First-principles data

ωB97M-V//ωB97X-D3(BJ) run on gas-phase negative-ion formation process OsI + e⁻ → I⁻ + Os (remark: not checked against measurements; includes a large, rough spin-orbit shift) finished: thermochemical threshold energy at 0 K = -0.60 eV
PBE0-D3(BJ)//ωB97X-D3(BJ) run on GeHF + H⁺ + 2e⁻ channel in the electron ionization of gas-phase GeH2F (remark: not checked against measurements) finished: thermochemical threshold energy at 0 K = 15.50 eV
PBE0-D3(BJ)//ωB97X-D3(BJ) run on dissociative electron ionisation of isolated B(OH) (products: B⁺, OH, 2 e⁻) (remark: not checked against measurements) finished: thermochemical threshold energy at 0 K = 15.31 eV
ωB97M-V//ωB97X-D3(BJ) run on the gas-phase dissociative ionization e⁻ + WClBr2 → WClBr⁺ + Br + 2 e⁻ (remark: not checked against measurements) finished: thermochemical threshold energy at 0 K = 11.72 eV